Simulation summary

(101)-oriented alpha-cristobalite SiO2 with 4.9 Q3 Si-OH surface sites per nm², band of the skeletal bend at C bonded to three C and N (mixed with the skeletal bend at Mo bonded to three N and O; rock of CH3 bonded to C; the 2nd highest in wavenumber of 3 such; one mode per cell) at the reacting site after the step O-H* + Mo(NtBu)2(NMe2)2 → O-Mo(NtBu)2(NMe2)* + HNMe2, computational cell 1.6 nm² in area by DFT-PBEsol (remark: not checked against measurements; the product may have lower forms) -> surface-normal component of the infrared intensity per cell 1.0 km/mol
clean Si(001)-2×1, band of the antisymmetric C-H stretch of CH3 bonded to Si (2 modes per cell) at the reacting site after the step SiH3CH3(g) → SiH2CH3* + H* (at the two atoms of one dimer (bare Si and bare Si)), 2.4 nm² cell by DFT-PBEsol (remark: not checked against measurements; the product may have lower forms; rough, from few k-points) -> sum of the two in-plane components of the infrared intensity per cell 3.6 km/mol